{"formula": "distorted cubic TaN(100) without adsorbates", "case": "surface Ta atom (bonded to 5 N, and to C of the adsorbate; 0.7 Å below the adsorbate-free surface's top heavy atom) beside intact adsorbed SiMe3(NHSiMe3), coverage = 0.65/nm2", "xc": "PBEsol ΔSCF on r²SCAN+rVV10 geometries", "remark": "its lab check passed, but had no case like this; the thin slab distorts; the surface is metastable, as it has a lower form; the slab is probably too thin, so it may be 0.4 eV off; at best metastable, as a reacted form is lower", "Ta 4f7/2 BE shift from the substrate signal [eV]": -0.13}